Formula, Space group, Method, Result
Nb2RuAl3, #194, PET-OMat-S (machine-learned potential), elastic modulus C44 102.5 GPa; Poisson's ratio (Voigt–Reuss–Hill average) 0.254; longitudinal sound velocity v_l (polycrystalline) 6.532 km s⁻¹; v_t (polycrystal) 3.753 km s⁻¹; θ_D^el 495.4 K
Mg3ZnGa2P2N8, #1, hybrid DFT (HSE06), formation energy -0.8 eV atom⁻¹